Calculations on a Rh_{Hf} center in HfZrO4 (HZO) (Pc) (polar orthorhombic phase, Hf and Zr in alternate (001) planes, charge +1, spin 1, about C1 symmetry, nucleus: O with 1 Rh at 1.95 Å, 1 Hf at 2.07 Å and 1 Zr at 2.22 Å, 1.95 Å from the atom with the most spin) with PBEsol on HSE06 geometries yield a ¹⁷O Fermi contact term of -4.00 MHz, an anisotropic part b of the ¹⁷O hyperfine interaction (A∥ = a_iso + 2b) of -6.71 MHz, a ¹⁷O CQ of -5.72 MHz and a Voronoi atomic spin population ρ of 0.079 electrons.

Calculations on the Mg_{Al}–Si_{Al} center in alpha-aluminum oxide (R-3c) (charge -1, spin 1/2, about C1 symmetry, nucleus: O with 3 Al at 1.79 to 1.92 Å, 2.35 Å from the atom with the most spin) with PBEsol on HSE06 geometries (remark: this charge is never the stable one) yield a ¹⁷O Fermi contact term of -103 MHz, an anisotropic part b of the ¹⁷O hyperfine interaction (A∥ = a_iso + 2b) of -12.3 MHz, a ¹⁷O CQ of 2.27 MHz and a Voronoi atomic spin population ρ of 0.094 electrons.

With PBEsol on HSE06 geometries, we obtain for a Hg_{Si} center in α-quartz silicon dioxide (P3_221) (charge +1, spin 3/2, about C1 symmetry, nucleus: O with 1 Si at 1.69 Å and 1 Hg at 1.98 Å, 2.99 Å from the atom with the most spin) (remark: a lower, rearranged state exists; the ground state is unsure) a ¹⁷O Fermi contact term of -3.79 MHz, an anisotropic part b of the ¹⁷O hyperfine interaction (A∥ = a_iso + 2b) of -19.6 MHz, a ¹⁷O CQ of -0.45 MHz and a Voronoi atomic spin population ρ of 0.423 electrons.

With r2SCAN on HSE06 geometries, we obtain for F on O's site next to F on O's site in HfO2 (Pca21) (charge -1, spin 1/2, on the O site with 3 Hf at a mean 2.10 Å and the O site with 4 Hf at a mean 2.18 Å, about C1 symmetry, nucleus: O with 3 Hf at 2.02 to 2.18 Å, 2.18 Å from the atom with the most spin) (remark: this charge is never the stable one; the electron may be partly the host's own; in a test radical the isotropic part was over 25% off the all-electron value) a ¹⁷O Fermi contact term of -15.7 MHz and an anisotropic part b of the ¹⁷O hyperfine interaction (A∥ = a_iso + 2b) of -3.50 MHz.